Calculated properties

CrAs2O7 (No. 4) (element: Li) was studied in derived from the filling of voids (a learned potential's choice of filling), where its Li insertion capacity equals 84 mAh/g. ScVF6 (Fm-3m) was studied in derived from the filling of voids (a learned potential's choice of filling), where its Li insertion capacity equals 124 mAh/g. Within derived from the filling of voids (a learned potential's choice of filling), MgMn2Cr2O8 (No. 44) (element: Li) is found to have a Li insertion capacity of 72 mAh/g. Li2NiMn2TiO8 (No. 12) was studied in derived from the filling of voids (a learned potential's choice of filling), where its Li insertion capacity equals 144 mAh/g. Cu(AsF6)F (Imma) was studied in derived from the filling of voids (a learned potential's choice of filling), where its Li insertion capacity equals 49 mAh/g. CaMnF5 (C2/c) was studied in r²SCAN+U, where its Li insertion capacity equals 69 mAh/g and its average Li insertion potential equals 3.51 V. Within r²SCAN+U, CdNiCo3O8 (No. 166) is found to have a Li insertion capacity of 56 mAh/g and an average Li insertion potential of 4.16 V. Within derived from the filling of voids (a learned potential's choice of filling), LiV2O4 (No. 227) (element: Li) is found to have a Li insertion capacity of 149 mAh/g.